Relaxed structures from a DFT study of Ru on Mg's site in MgZnSe2 (P-4m2)

They can include metastable forms and reference structures, such as a clean host or a free molecule. Learned potentials proposed many of the starting structures, and made any amorphous part.

A periodic cell (Mg23RuSe48Zn24, charge +2), relaxed in r2SCAN+rVV10:
96
Lattice="0 8.1612 11.6317 8.1612 -12.2419 0 8.1612 12.2419 0" pbc="T T T"
Mg 8.151 -4.094 0
Mg 4.09 0.002 0.043
Mg 8.155 0.009 0.004
Mg 12.218 0.007 0.048
Ru 16.308 -0.001 0.011
Mg 4.1 4.099 0.002
Mg 8.156 4.108 0.011
Mg 12.216 4.102 0
Se 8.156 10.343 1.442
Se 8.158 -10.345 1.45
Se 8.158 -6.161 1.518
Se 4.094 -2.05 1.51
Se 8.158 -2.046 1.515
Se 12.219 -2.049 1.512
Se 4.093 2.05 1.519
Se 8.156 2.06 1.529
Se 12.221 2.056 1.521
Se 4.078 6.125 1.529
Se 12.238 6.125 1.532
Se 8.155 6.176 1.529
Zn 6.119 -6.119 2.89
Zn 10.199 -6.119 2.889
Zn 6.142 -2.037 2.912
Zn 10.172 -2.036 2.917
Zn 2.128 1.998 2.938
Zn 6.136 2.049 2.929
Zn 14.188 2 2.938
Zn 10.175 2.054 2.93
Zn 6.112 6.124 2.901
Zn 10.2 6.127 2.898
Zn 6.023 10.232 2.927
Zn 10.289 10.237 2.921
Se 2.01 4.058 4.247
Se 14.301 4.059 4.249
Se 6.112 -4.087 4.276
Se 10.203 -4.088 4.277
Se 2.034 -0.011 4.31
Se 6.108 -0.004 4.29
Se 10.203 0 4.29
Se 14.275 -0.009 4.311
Se 6.103 4.101 4.295
Se 10.203 4.104 4.294
Se 6.133 8.19 4.261
Se 10.173 8.197 4.253
Mg 8.157 -4.075 5.782
Mg 4.102 -0.007 5.848
Mg 8.156 0.025 5.799
Mg 12.208 -0.012 5.847
Mg 4.052 4.088 5.812
Mg 8.152 4.094 5.816
Mg 12.253 4.086 5.808
Mg 4.074 8.173 5.804
Mg 8.153 8.177 5.819
Mg 12.234 8.176 5.792
Mg 8.152 12.237 5.849
Mg 8.156 16.293 5.8
Se 8.154 -6.116 7.32
Se 8.162 -2.044 7.33
Se 4.07 2.049 7.338
Se 8.155 2.044 7.334
Se 12.24 2.048 7.336
Se 8.156 6.137 7.341
Se 8.155 14.288 7.346
Se 4.046 6.147 7.366
Se 12.258 6.151 7.357
Se 4.056 10.174 7.391
Se 8.159 10.199 7.361
Se 12.256 10.173 7.386
Zn 6.155 -1.943 8.693
Zn 10.163 -1.94 8.708
Zn 6.117 2.066 8.7
Zn 10.193 2.069 8.698
Zn 1.998 6.038 8.697
Zn 14.304 6.032 8.686
Zn 6.12 6.121 8.724
Zn 10.191 6.124 8.729
Zn 6.125 10.204 8.748
Zn 6.11 14.261 8.71
Zn 10.198 14.263 8.711
Zn 10.192 10.206 8.75
Se 6.103 0.019 10.112
Se 10.213 0.026 10.116
Se 2.047 4.07 10.111
Se 6.121 4.083 10.096
Se 10.184 4.084 10.097
Se 14.255 4.072 10.107
Se 6.087 8.158 10.112
Se 10.225 8.16 10.114
Se 6.125 12.247 10.108
Se 10.19 12.249 10.11
Se 1.871 8.162 10.199
Se 14.428 8.166 10.189
Mg 8.157 0.016 11.579
Mg 4.098 4.063 11.624
Mg 12.204 4.066 11.625
Mg 8.15 16.311 11.571

A periodic cell (Mg23RuSe48Zn24, charge -1, atomic moments summing to 2.5 μB), relaxed in r2SCAN+rVV10:
96
Lattice="0 8.1612 11.6317 8.1612 -12.2419 0 8.1612 12.2419 0" pbc="T T T"
Mg 8.161 -8.217 0.002
Mg 4.064 -4.07 0.002
Mg 8.159 -4.089 0.003
Mg 12.253 -4.07 0.002
Mg 12.254 4.072 -0.001
Mg 8.158 8.223 0.005
Se 8.161 -10.227 1.522
Se 8.161 -6.137 1.514
Se 4.067 -2.038 1.533
Se 8.16 -2.04 1.521
Se 12.253 -2.038 1.534
Se 4.071 2.041 1.53
Se 8.161 2.041 1.517
Se 12.252 2.041 1.53
Se 4.081 6.121 1.52
Se 8.16 6.137 1.511
Se 12.242 6.121 1.519
Se 8.159 10.233 1.527
Zn 6.124 -6.12 2.902
Zn 10.198 -6.121 2.903
Zn 6.111 -2.036 2.895
Zn 10.209 -2.038 2.896
Zn 1.997 2.05 2.894
Zn 6.114 2.039 2.893
Zn 10.208 2.039 2.893
Zn 14.325 2.051 2.896
Zn 6.125 6.122 2.901
Zn 10.197 6.123 2.899
Zn 6.162 10.202 2.906
Zn 10.157 10.201 2.9
Se 6.12 -4.075 4.284
Se 10.199 -4.077 4.285
Se 2.039 0.005 4.293
Se 6.12 0.004 4.286
Se 10.198 0.004 4.285
Se 14.28 0.008 4.295
Se 2.043 4.092 4.298
Se 6.125 4.077 4.285
Se 10.195 4.078 4.284
Se 14.279 4.094 4.298
Se 6.119 8.148 4.297
Se 10.2 8.15 4.295
Mg 8.16 -8.154 5.82
Mg 8.159 -4.081 5.819
Mg 4.07 0.001 5.81
Mg 8.159 -0.001 5.815
Mg 12.246 0 5.81
Mg 4.083 4.086 5.816
Mg 8.16 4.088 5.818
Mg 12.236 4.084 5.814
Mg 4.079 8.158 5.816
Mg 8.159 8.157 5.819
Mg 12.239 8.159 5.816
Mg 8.16 12.239 5.812
Se 8.162 -6.12 7.338
Se 8.162 -2.035 7.33
Se 4.084 2.042 7.342
Se 8.16 2.045 7.341
Se 12.238 2.041 7.341
Se 4.091 6.12 7.34
Se 12.231 6.119 7.338
Se 4.088 10.203 7.332
Se 8.162 10.197 7.349
Se 12.234 10.204 7.332
Se 8.162 14.279 7.344
Se 8.161 6.121 7.356
Zn 6.12 -2.077 8.728
Zn 10.203 -2.078 8.731
Zn 6.121 2.033 8.733
Zn 10.201 2.034 8.731
Zn 6.116 6.126 8.736
Zn 10.207 6.126 8.735
Zn 2.042 6.162 8.737
Zn 14.282 6.16 8.733
Zn 6.116 10.192 8.727
Zn 10.207 10.193 8.729
Zn 6.121 14.288 8.73
Zn 10.202 14.288 8.733
Se 6.123 -0.008 10.098
Se 10.198 -0.008 10.097
Se 2.036 4.088 10.101
Se 6.117 4.079 10.114
Se 10.203 4.079 10.113
Se 14.282 4.088 10.099
Se 2.008 8.164 10.104
Se 6.102 8.161 10.124
Se 10.217 8.161 10.124
Se 14.308 8.165 10.1
Se 6.117 12.239 10.107
Se 10.205 12.239 10.109
Mg 4.016 8.163 11.628
Mg 8.159 8.161 11.623
Mg 12.302 8.162 11.628
Ru 16.318 8.163 11.629
Mg 4.067 12.234 11.63
Mg 8.16 12.251 11.63

A periodic cell (Mg23RuSe48Zn24, charge +1, atomic moments summing to 0.9 μB), relaxed in r2SCAN+rVV10:
96
Lattice="0 8.1612 11.6317 8.1612 -12.2419 0 8.1612 12.2419 0" pbc="T T T"
Ru 8.15 -12.212 0.007
Mg 4.08 -4.08 0.001
Mg 8.156 -4.109 0.011
Mg 4.003 0.002 0.007
Mg 12.309 0.004 0.002
Mg 4.083 4.087 0.003
Mg 8.161 4.126 0.01
Mg 12.242 4.088 0.001
Se 8.161 -6.184 1.515
Se 4.064 -2.033 1.518
Se 8.159 -2.046 1.51
Se 12.255 -2.031 1.515
Se 4.07 2.039 1.519
Se 12.257 2.04 1.516
Se 8.161 2.066 1.515
Se 4.082 6.125 1.522
Se 12.238 6.124 1.523
Se 8.158 6.202 1.514
Se 8.156 10.381 1.518
Se 8.161 -10.35 1.564
Zn 6.119 -6.121 2.889
Zn 10.202 -6.123 2.89
Zn 6.122 -2.028 2.89
Zn 10.197 -2.027 2.889
Zn 6.125 2.051 2.899
Zn 10.201 2.051 2.894
Zn 6.12 6.133 2.896
Zn 10.198 6.133 2.895
Zn 6.075 10.25 2.943
Zn 10.239 10.249 2.941
Zn 2.096 2 2.958
Zn 14.229 2.006 2.961
Se 6.108 -4.077 4.263
Se 10.212 -4.077 4.261
Se 6.109 0.008 4.278
Se 10.211 0.009 4.274
Se 2.036 4.07 4.269
Se 6.116 4.097 4.283
Se 10.201 4.095 4.281
Se 14.285 4.073 4.271
Se 6.135 8.185 4.272
Se 10.177 8.188 4.269
Se 2.05 -0.005 4.355
Se 14.266 -0.001 4.355
Mg 8.16 -4.073 5.766
Mg 8.161 0.04 5.781
Mg 4.076 4.087 5.819
Mg 8.158 4.095 5.818
Mg 12.239 4.082 5.814
Mg 4.079 8.17 5.801
Mg 8.155 8.169 5.83
Mg 12.235 8.17 5.797
Mg 8.161 16.287 5.792
Mg 4.115 -0.001 5.862
Mg 12.202 -0.005 5.859
Mg 8.156 12.232 5.871
Se 8.159 -6.128 7.282
Se 8.164 -2.025 7.286
Se 8.16 2.048 7.344
Se 12.243 6.139 7.347
Se 4.083 2.054 7.361
Se 12.238 2.051 7.358
Se 4.067 6.142 7.355
Se 8.156 6.131 7.358
Se 4.061 10.178 7.379
Se 8.16 10.188 7.38
Se 12.259 10.177 7.377
Se 8.161 14.29 7.36
Zn 6.169 -1.996 8.688
Zn 10.156 -1.997 8.695
Zn 6.129 2.046 8.735
Zn 10.193 2.048 8.73
Zn 2 6.074 8.679
Zn 6.115 6.123 8.743
Zn 10.197 6.124 8.741
Zn 14.311 6.068 8.666
Zn 6.118 14.281 8.733
Zn 10.202 14.283 8.736
Zn 6.114 10.2 8.755
Zn 10.206 10.2 8.755
Se 6.129 -0.012 10.114
Se 10.197 -0.009 10.114
Se 2.035 4.096 10.113
Se 6.119 4.08 10.116
Se 10.194 4.08 10.114
Se 14.277 4.098 10.108
Se 1.863 8.149 10.106
Se 14.447 8.148 10.095
Se 6.068 8.159 10.133
Se 10.244 8.159 10.131
Se 6.121 12.249 10.116
Se 10.202 12.249 10.116
Mg 8.163 -0.073 11.63
Mg 12.231 4.081 11.63
Mg 8.156 8.17 11.629
Mg 8.155 16.408 11.615

A periodic cell (Mg11RuSe24Zn12, charge -1, net moment 3 μB), relaxed in HSE06:
48
Lattice="-4.0806 -8.1612 -5.8158 4.0806 -8.1612 5.8158 -8.1612 4.0806 5.8158" pbc="T T T"
Zn -2.081 -10.213 -2.912
Zn -6.084 -6.104 -2.915
Zn -2.082 -6.102 -2.914
Se -2.027 -12.264 -1.53
Se -6.128 -8.156 -1.516
Se -2.036 -8.157 -1.528
Se -6.135 -4.07 -1.491
Se -2.036 -4.059 -1.521
Mg -4.058 -12.26 -0.002
Mg -4.075 -8.159 -0.015
Mg -0.007 -8.164 -0.003
Mg -8.221 -4.075 -0.01
Mg -4.073 -4.066 0
Mg -0.005 -4.018 0.007
Se 0 -14.302 1.528
Se -4.066 -10.2 1.501
Se -0.004 -10.223 1.486
Se -8.174 -6.114 1.523
Se -4.079 -6.118 1.518
Se -0.007 -6.104 1.487
Se -8.174 -2.039 1.528
Se -4.074 -2.035 1.534
Se -0.001 -2.015 1.53
Zn -6.114 -10.242 2.905
Zn -2.026 -10.212 2.902
Zn 2.029 -10.171 2.905
Zn 2.029 -6.157 2.906
Zn -6.13 -6.127 2.902
Zn -2.025 -6.128 2.905
Zn -6.128 -2.028 2.904
Zn -2.002 -2.043 2.904
Se -6.144 -12.243 4.279
Se -6.119 -8.174 4.279
Se -2.029 -8.169 4.301
Se 2.059 -8.164 4.27
Se -6.12 -4.08 4.293
Se -2.039 -4.094 4.309
Se -6.13 0.014 4.288
Mg -8.157 -8.224 5.816
Mg -4.082 -8.172 5.808
Mg 0.06 -8.169 5.798
Ru 4.076 -8.16 5.809
Mg -4.081 -4.087 5.826
Mg -4.091 0.009 5.813
Se -4.082 -6.136 7.328
Se 0.02 -6.138 7.331
Se -4.082 -2.034 7.324
Zn -2.028 -6.084 8.72

A periodic cell (Mg11RuSe24Zn12, charge +4, net moment 2 μB), relaxed in HSE06 with forces of up to 0.13 eV/Å left:
48
Lattice="-4.0806 -8.1612 -5.8158 4.0806 -8.1612 5.8158 -8.1612 4.0806 5.8158" pbc="T T T"
Zn -6.321 -6.171 -2.796
Se -6.153 -4.105 -1.559
Se -2.094 -12.187 -1.513
Se -6.078 -8.194 -1.528
Se -2.057 -8.175 -1.493
Se -2.115 -4.153 -1.542
Mg -4.141 -12.171 0.007
Mg -4.145 -4.154 0.005
Ru -0.024 -0.004 0.009
Mg -4.081 -8.187 0.062
Mg -8.082 -4.093 0.086
Se -0.015 -14.481 1.396
Se 0.004 -1.862 1.377
Se -8.118 -6.167 1.489
Se -4.071 -6.148 1.536
Se 0.016 -6.104 1.541
Se -4.112 -2.075 1.46
Se -8.137 -2.002 1.467
Se -4.085 -10.219 1.602
Se -0.009 -10.202 1.559
Zn -6.134 -9.941 2.826
Zn -6.082 -6.088 2.908
Zn -2.046 -6.113 2.896
Zn -6.123 -2.086 2.885
Zn -2.039 -10.18 2.956
Zn -9.991 -6.071 2.976
Zn -10.001 -2.114 2.968
Zn -2.241 -2.027 2.956
Se -2.007 -4.056 4.23
Se -1.948 -8.133 4.282
Se -6.134 -4.076 4.287
Se -6.107 -0.049 4.312
Se 2.245 -8.164 4.42
Se -6.099 -8.105 4.357
Se -6.358 -12.232 4.451
Mg -8.179 -8.068 5.746
Mg -4.063 -4.061 5.726
Mg -8.192 -0.095 5.707
Mg -3.997 -8.119 5.78
Mg -8.133 -4.077 5.827
Mg -4.054 -0.039 5.801
Mg -0.055 -8.135 5.928
Se -4.073 -6.065 7.311
Se -4.053 -2.082 7.339
Se -0.055 -6.048 7.35
Zn -6.093 -6.361 8.576
Zn -2.096 -6.343 8.636
Zn -6.084 -1.803 8.585

A periodic cell (Mg11RuSe24Zn12, charge -2, net moment 2 μB), relaxed in HSE06 with forces of up to 0.11 eV/Å left:
48
Lattice="-4.0806 -8.1612 -5.8158 4.0806 -8.1612 5.8158 -8.1612 4.0806 5.8158" pbc="T T T"
Zn -2.155 -10.208 -2.948
Zn -6.033 -6.112 -2.893
Zn -2.032 -6.1 -2.821
Se -2.039 -12.292 -1.583
Se -6.114 -8.17 -1.492
Se -2.02 -8.187 -1.49
Se -6.165 -4.065 -1.455
Se -2.027 -4.023 -1.489
Mg -4.023 -12.282 0.002
Mg -4.065 -8.176 0.011
Mg 0.006 -8.192 0.024
Mg -8.165 -8.14 0.005
Mg -8.297 -4.065 -0.013
Mg -4.079 -4.053 0.011
Mg 0 -3.901 0.037
Se -0.046 -10.329 1.394
Se -0.021 -6.066 1.431
Se 0 -1.804 1.423
Se -4.067 -10.229 1.526
Se -8.182 -6.104 1.534
Se -4.071 -6.119 1.532
Se 0.077 -14.34 1.629
Se -8.155 -2.042 1.552
Se -4.05 -2.028 1.556
Zn -1.999 -10.226 2.903
Zn -6.138 -6.136 2.91
Zn -1.997 -6.148 2.911
Zn -6.106 -2.009 2.918
Zn -1.92 -2.034 2.868
Zn -6.116 -10.312 2.953
Se 1.985 -8.238 4.083
Se -6.104 -8.19 4.282
Se -1.968 -8.184 4.321
Se -6.109 -4.082 4.302
Se -2.003 -4.094 4.295
Se -6.126 0.037 4.303
Se -6.327 -12.221 4.419
Ru 3.737 -7.918 5.745
Mg -8.179 -8.415 5.768
Mg -4.048 -8.194 5.796
Mg 0.19 -8.155 5.82
Mg -4.052 -4.097 5.814
Se -4.04 -6.152 7.301
Se -4.054 -2.041 7.302
Se 0.04 -6.129 7.375
Zn -6.156 -6.173 8.598
Zn -6.13 -2.098 8.667
Zn -2.022 -5.997 8.787

A periodic cell (Mg11RuSe24Zn12, charge -4), relaxed in HSE06:
48
Lattice="-4.0806 -8.1612 -5.8158 4.0806 -8.1612 5.8158 -8.1612 4.0806 5.8158" pbc="T T T"
Se -4.155 -6.189 -3.999
Zn -2.071 -10.214 -2.901
Zn -2.053 -6.055 -2.861
Zn -6.182 -5.97 -2.731
Se -2.014 -12.274 -1.542
Se -1.956 -8.15 -1.482
Se -1.992 -3.976 -1.473
Se -6.119 -8.16 -1.436
Se -6.309 -3.964 -1.349
Mg -4.133 -4.012 -0.096
Mg -4.013 -8.215 0.027
Mg -4.001 -12.211 0.052
Mg -8.149 -8.092 0.078
Mg -9.276 -3.888 0.423
Se 0.067 -10.395 1.41
Se -4.051 -6.059 1.445
Se -0.043 -6.07 1.437
Se 0.135 -1.694 1.375
Se -4.053 -10.2 1.524
Se -8.172 -6.007 1.519
Se -3.997 -2.013 1.513
Se -8.101 -1.936 1.602
Zn -1.993 -10.329 2.801
Zn -1.846 -1.931 2.807
Zn 1.951 -6.196 2.916
Zn -2.039 -6.111 2.895
Zn -6.101 -6.029 2.863
Zn -6.044 -2.027 2.92
Zn -7.167 -10.388 3.759
Se -5.992 -12.518 3.94
Se -1.94 -8.188 4.226
Se -6.061 -8.041 4.167
Se 2.295 -8.152 4.313
Se -6.049 -4.043 4.322
Se -1.956 -4.034 4.256
Se -6.084 -0.034 4.332
Ru -7.72 -11.759 5.735
Mg -8.029 -8.73 5.699
Mg -4.07 -8.244 5.662
Mg 0.192 -8.193 5.68
Mg -3.976 -4.067 5.833
Mg -8.105 -4.169 5.868
Mg -8.119 0.215 5.871
Se -4.104 -6.209 7.186
Se 0.09 -6.21 7.241
Se -4.178 -2.024 7.301
Zn -2.041 -6.331 8.526
Zn -6.122 -6.023 8.692

A periodic cell (Mg11RuSe24Zn12, charge -3, net moment 1 μB), relaxed in HSE06 with forces of up to 0.15 eV/Å left:
48
Lattice="-4.0806 -8.1612 -5.8158 4.0806 -8.1612 5.8158 -8.1612 4.0806 5.8158" pbc="T T T"
Se -4.08 -6.096 -4.032
Zn -2.108 -10.23 -2.892
Zn -1.995 -6.045 -2.811
Zn -6.148 -6.02 -2.735
Se -2.031 -12.282 -1.543
Se -6.096 -8.168 -1.46
Se -1.977 -8.151 -1.499
Se -1.983 -3.977 -1.462
Se -6.311 -4.008 -1.364
Mg -4.14 -4.037 -0.092
Mg -4.012 -8.226 0.046
Mg -8.155 -8.114 0.031
Mg -4.008 -12.202 0.071
Mg -9.175 -3.987 0.357
Se 0.053 -10.323 1.42
Se -0.041 -6.054 1.44
Se 0.095 -1.703 1.395
Se -8.199 -6.064 1.535
Se -4.052 -6.073 1.462
Se -4.004 -2.03 1.504
Se -4.063 -10.2 1.551
Se -8.137 -1.982 1.558
Zn -2.009 -10.33 2.824
Zn -1.877 -1.977 2.831
Zn 1.963 -6.195 2.885
Zn -2.033 -6.118 2.905
Zn -6.106 -6.042 2.856
Zn -6.06 -2.059 2.885
Zn -7.215 -10.302 3.801
Se -6.007 -12.447 3.926
Se -1.912 -8.196 4.239
Se -6.075 -8.047 4.202
Se 2.29 -8.187 4.257
Se -6.061 -4.055 4.311
Se -1.962 -4.049 4.276
Se -6.105 -0.055 4.297
Ru -7.763 -11.739 5.736
Mg -4.039 -8.245 5.657
Mg 0.219 -8.199 5.699
Mg -8.073 -8.49 5.755
Mg -8.118 -4.123 5.846
Mg -3.99 -4.067 5.837
Mg -8.112 0.215 5.874
Se -4.072 -6.221 7.188
Se 0.111 -6.206 7.264
Se -4.163 -2.013 7.304
Zn -2.019 -6.311 8.554
Zn -6.095 -6.075 8.655

A periodic cell (Mg11RuSe24Zn12, charge +3, net moment 1 μB), relaxed in HSE06:
48
Lattice="-4.0806 -8.1612 -5.8158 4.0806 -8.1612 5.8158 -8.1612 4.0806 5.8158" pbc="T T T"
Zn -6.268 -6.176 -2.844
Se -6.156 -4.118 -1.556
Se -2.078 -12.184 -1.515
Se -6.084 -8.193 -1.528
Se -2.042 -8.176 -1.492
Se -2.098 -4.156 -1.542
Mg -4.123 -12.189 0.011
Mg -4.133 -4.146 0
Ru -0.003 -0.007 0.006
Mg -4.077 -8.193 0.055
Mg -8.114 -4.102 0.067
Se -0.009 -14.474 1.419
Se -0.001 -1.87 1.406
Se -8.114 -6.159 1.503
Se -4.061 -6.146 1.532
Se -4.107 -2.072 1.469
Se -8.133 -2.025 1.48
Se -4.09 -10.223 1.599
Se 0.012 -10.215 1.57
Se 0.039 -6.105 1.556
Zn -2.035 -10.194 2.947
Zn -6.137 -10.032 2.891
Zn -10.042 -6.071 2.943
Zn -6.078 -6.101 2.918
Zn -2.035 -6.115 2.9
Zn -10.053 -2.116 2.936
Zn -6.117 -2.08 2.9
Zn -2.188 -2.026 2.926
Se -2.008 -4.054 4.241
Se -6.086 -8.117 4.347
Se -1.948 -8.143 4.287
Se -6.123 -4.082 4.296
Se -6.102 -0.048 4.312
Se -6.325 -12.24 4.399
Se 2.243 -8.164 4.39
Mg -8.179 -0.082 5.726
Mg -8.16 -8.088 5.752
Mg -4.001 -8.139 5.795
Mg -8.127 -4.084 5.838
Mg -4.058 -4.069 5.755
Mg -4.055 -0.031 5.811
Mg -0.024 -8.138 5.912
Se -4.07 -6.088 7.324
Se -4.048 -2.072 7.347
Se -0.059 -6.065 7.358
Zn -6.077 -6.286 8.652
Zn -2.096 -6.269 8.701
Zn -6.064 -1.879 8.659

A periodic cell (Mg11RuSe24Zn12, net moment 2 μB), relaxed in HSE06 with forces of up to 0.12 eV/Å left:
48
Lattice="-4.0806 -8.1612 -5.8158 4.0806 -8.1612 5.8158 -8.1612 4.0806 5.8158" pbc="T T T"
Zn -2.091 -10.181 -2.918
Zn -6.069 -6.162 -2.934
Se -2.038 -12.264 -1.551
Se -6.138 -8.158 -1.493
Se -2.029 -8.171 -1.499
Se -6.135 -4.112 -1.533
Se -2.051 -4.098 -1.512
Mg -4.059 -12.256 -0.002
Mg -4.079 -8.15 0.004
Mg 0.007 -8.174 0.025
Mg -8.212 -4.06 -0.025
Mg -4.1 -4.079 0.004
Mg -0.023 -4.012 0.022
Se 0.088 -14.416 1.499
Se 0.002 -10.27 1.483
Se -4.056 -10.202 1.503
Se -8.201 -6.088 1.518
Se -4.085 -6.114 1.529
Se 0.018 -6.101 1.518
Se -8.15 -2.028 1.509
Se -4.103 -2.039 1.534
Se -0.092 -1.922 1.533
Zn -2.019 -10.225 2.904
Zn -6.111 -10.148 2.854
Zn -6.145 -6.087 2.9
Zn -2.027 -6.133 2.903
Zn -10.156 -2.058 2.932
Zn -6.137 -2.003 2.921
Zn -2.094 -2.043 2.955
Se -6.201 -12.142 4.285
Se 2.119 -8.253 4.284
Se -1.99 -8.179 4.29
Se -6.108 -8.135 4.274
Se -6.132 -4.055 4.298
Se -2.035 -4.099 4.308
Se -6.153 0.055 4.3
Mg -8.149 -8.252 5.783
Mg -4.054 -8.161 5.785
Mg 0.066 -8.171 5.819
Mg -4.086 -4.08 5.811
Mg -4.116 0.033 5.819
Ru -8.157 4.06 5.804
Se -4.072 -6.129 7.312
Se 0.015 -6.126 7.348
Se -4.082 -2.026 7.311
Zn -6.121 -6.179 8.681
Zn -2.055 -6.057 8.729
Zn -6.095 -2.096 8.732

A periodic cell (Mg11RuSe24Zn12, net moment 4 μB), relaxed in HSE06:
48
Lattice="-4.0806 -8.1612 -5.8158 4.0806 -8.1612 5.8158 -8.1612 4.0806 5.8158" pbc="T T T"
Zn -2.042 -10.205 -2.892
Zn -6.12 -6.126 -2.902
Se -2.029 -12.259 -1.525
Se -6.132 -8.158 -1.509
Se -2.039 -8.166 -1.511
Se -6.14 -4.085 -1.51
Se -2.049 -4.083 -1.512
Mg -4.068 -12.25 -0.004
Mg -4.084 -8.153 0.002
Mg 0.001 -8.172 0.011
Mg -8.181 -8.138 0
Mg -8.197 -4.07 -0.005
Mg -4.094 -4.077 0.006
Mg -0.01 -4.05 0.002
Se 0.006 -14.313 1.543
Se -4.063 -10.203 1.509
Se 0.006 -10.239 1.498
Se -8.174 -6.102 1.524
Se -4.083 -6.115 1.526
Se -0.002 -6.11 1.504
Se -8.17 -2.027 1.511
Se -4.083 -2.034 1.527
Se -0.01 -2.027 1.555
Zn -6.113 -10.176 2.875
Zn -2.023 -10.219 2.901
Zn -6.13 -6.097 2.907
Zn -2.033 -6.128 2.904
Zn -10.188 -2.046 2.921
Zn -6.133 -2.018 2.905
Zn -2.061 -2.045 2.933
Se -6.14 -12.227 4.253
Se -6.114 -8.152 4.279
Se -2.008 -8.174 4.286
Se 2.066 -8.18 4.253
Se -6.128 -4.06 4.295
Se -2.038 -4.094 4.303
Se -6.136 0.022 4.291
Mg -8.149 -8.212 5.799
Mg -4.063 -8.16 5.789
Mg 0.042 -8.167 5.81
Mg -4.084 -4.076 5.812
Ru -8.159 4.066 5.804
Se -4.075 -6.128 7.315
Se 0.012 -6.131 7.328
Se -4.084 -2.027 7.321
Zn -6.116 -6.155 8.699
Zn -2.038 -6.114 8.701
Zn -6.121 -2.046 8.707

A periodic cell (Mg11RuSe24Zn12, charge +2, net moment 2 μB), relaxed in HSE06:
48
Lattice="-4.0806 -8.1612 -5.8158 4.0806 -8.1612 5.8158 -8.1612 4.0806 5.8158" pbc="T T T"
Zn -6.216 -6.165 -2.828
Se -2.046 -12.224 -1.509
Se -6.111 -8.181 -1.481
Se -6.193 -4.107 -1.513
Se -2.087 -4.109 -1.515
Se -2.027 -8.169 -1.442
Mg -4.093 -12.215 0.01
Mg -8.234 -4.093 0.034
Mg -4.141 -4.12 0.014
Mg -4.083 -8.185 0.066
Se 0.011 -10.259 1.54
Se -8.153 -6.131 1.52
Se -4.07 -6.135 1.546
Se 0.033 -6.071 1.525
Se -8.161 -2.034 1.494
Se -4.087 -2.048 1.491
Se 0.015 -1.829 1.518
Se 0.014 -14.49 1.556
Se -4.08 -10.231 1.586
Zn -2.022 -10.214 2.94
Zn -6.152 -10.096 2.87
Zn -6.106 -6.111 2.919
Zn -2.021 -6.118 2.898
Zn -6.125 -2.061 2.893
Zn -2.137 -2.011 2.943
Zn -10.092 -6.073 2.978
Zn -10.084 -2.093 2.983
Se -6.35 -12.258 4.286
Se -6.097 -8.153 4.322
Se -1.916 -8.158 4.281
Se 2.264 -8.18 4.252
Se -6.125 -4.077 4.289
Se -1.998 -4.062 4.254
Se -6.135 -0.015 4.29
Mg -4.058 -4.073 5.749
Mg -8.144 -8.209 5.797
Mg -3.997 -8.178 5.761
Mg 0.085 -8.154 5.848
Ru 4.064 -8.147 5.818
Mg -8.177 0.04 5.776
Mg -4.1 0.008 5.808
Mg -8.115 -4.087 5.859
Se -4.068 -6.125 7.265
Se -0.008 -6.102 7.341
Se -4.061 -2.048 7.297
Zn -6.07 -6.253 8.636
Zn -2.083 -6.23 8.654
Zn -6.07 -1.929 8.651

A periodic cell (Mg11RuSe24Zn12, charge +2), relaxed in HSE06 with forces of up to 0.13 eV/Å left:
48
Lattice="-4.0806 -8.1612 -5.8158 4.0806 -8.1612 5.8158 -8.1612 4.0806 5.8158" pbc="T T T"
Ru -4.081 -8.164 -5.808
Zn -6.208 -6.172 -2.869
Se -2.057 -12.194 -1.521
Se -6.095 -8.175 -1.508
Se -2.048 -8.167 -1.473
Se -6.152 -4.12 -1.541
Se -2.093 -4.141 -1.537
Mg -4.095 -12.214 0.009
Mg -8.154 -4.099 0.048
Mg -4.127 -4.122 0.01
Mg -4.087 -8.19 0.068
Se -0.007 -14.433 1.412
Se -0.004 -1.903 1.408
Se -8.14 -6.145 1.519
Se -4.063 -6.134 1.54
Se -4.102 -2.059 1.495
Se -8.147 -2.032 1.494
Se -4.089 -10.237 1.593
Se 0.029 -10.226 1.562
Se 0.049 -6.105 1.552
Zn -2.023 -10.211 2.937
Zn -6.157 -10.104 2.892
Zn -10.106 -6.065 2.939
Zn -6.097 -6.108 2.915
Zn -2.021 -6.116 2.9
Zn -10.109 -2.107 2.928
Zn -6.125 -2.066 2.903
Zn -2.135 -2.005 2.918
Se -1.992 -4.05 4.242
Se -1.95 -8.155 4.283
Se -6.09 -8.141 4.313
Se -6.124 -4.081 4.295
Se -6.121 -0.023 4.295
Se -6.281 -12.245 4.399
Se 2.21 -8.166 4.397
Mg -4.051 -4.07 5.747
Mg -4.013 -8.162 5.778
Mg -8.144 -8.134 5.769
Mg -8.128 -4.086 5.847
Mg -8.18 -0.04 5.752
Mg -4.082 -0.009 5.808
Mg 0.016 -8.148 5.881
Se -4.072 -6.102 7.296
Se -4.067 -2.064 7.322
Se -0.04 -6.085 7.359
Zn -6.062 -6.235 8.681
Zn -2.096 -6.215 8.695
Zn -6.061 -1.94 8.695
